Computed values

- CsScHf3Zr8N16 (R3m): r2SCAN energy of formation -1.72 eV/atom
- BeZnGa4SnGeP8 (P-42m): r2SCAN energy of formation -0.41 eV/atom
- PtSn3O8 (P2/m): r2SCAN energy of formation -1.54 eV/atom
- WMo3Si8 (P4/mmm): r2SCAN energy of formation -0.43 eV/atom
- Ta2Be (I4/mcm): r2SCAN energy of formation -0.19 eV/atom
- NH4Lu2Be2F11 (P63): r2SCAN energy of formation -3.02 eV/atom
- V2ReCo (P42/mmc): r2SCAN energy of formation -0.15 eV/atom
- Ti6AgIn (Amm2): r2SCAN energy of formation -0.03 eV/atom
- PbMg2O4 (Imma): r2SCAN energy of formation -2.09 eV/atom
- TiWB3 (Cmcm): r2SCAN energy of formation -0.82 eV/atom
- NiTi2Te6 (P-3m1): r2SCAN energy of formation -0.62 eV/atom
- TiIr5Si (P4/mmm): r2SCAN energy of formation -0.60 eV/atom
- NaSc26Bi13 (I4/mmm): r2SCAN+rVV10 energy of formation -0.62 eV/atom
- D022 niobium trialuminide (I4/mmm): r2SCAN energy of formation -0.48 eV/atom
- TaCoSi (Pnma): r2SCAN energy of formation -0.68 eV/atom
- Sc6CN2 (P-31m): r2SCAN energy of formation -1.15 eV/atom
- NbS (P-6m2): r2SCAN energy of formation -1.07 eV/atom
- Y3Ga8 (Immm): r2SCAN energy of formation -0.62 eV/atom
- Hf4Ta2AlC5 (P63/mmc): r2SCAN energy of formation -0.90 eV/atom
- AgAu8In2 (Immm): r2SCAN energy of formation -0.12 eV/atom
- HfTa2 (I4/mmm): r2SCAN energy of formation 0.10 eV/atom
- DyNi4Si (Cmmm): r2SCAN energy of formation -0.61 eV/atom
- PrCdGa (P-62m): r2SCAN energy of formation -0.60 eV/atom
- Ni3InSn (R-3m): r2SCAN energy of formation -0.19 eV/atom
- ZrOsB (I41/amd): r2SCAN energy of formation -0.39 eV/atom
- MgTi3N (Pm-3m): r2SCAN energy of formation -0.78 eV/atom
- BeGeN2 (Pna21): r2SCAN energy of formation -0.75 eV/atom
- Al2Si8C9O (Cm): r2SCAN+rVV10 energy of formation -0.50 eV/atom
- TiW2B6 (R-3m): r2SCAN energy of formation -0.61 eV/atom
- Ti2WIn (P4/mmm): r2SCAN energy of formation -0.22 eV/atom
- ZrNb2AlC2 (R-3m): r2SCAN energy of formation -0.72 eV/atom
- CsY3ThNi3C9 (Pmn21): r2SCAN energy of formation -0.30 eV/atom